Simulation summary

cobalt platinum palladium silicide Co<sub>2</sub>Pt<sub>3</sub>PdSi<sub>3</sub> in Amm2, #38, +2.25% uniaxial strain along [100], other dimensions held; PBEsol; mean distance to the nearest neighbour: 2.385 Å; shortest distance from Pd to its first shell of neighbours: 2.361 Å; longest distance from Pd to its first shell of neighbours: 2.398 Å
Cu3V2Sb4 in P63/mmc, -2.25% uniaxial strain along [1-100], other dimensions held; r2SCAN; mean distance to the nearest neighbour: 2.605 Å; shortest distance from Cu to its first shell of neighbours: 2.629 Å; longest distance from Cu to its first shell of neighbours: 2.852 Å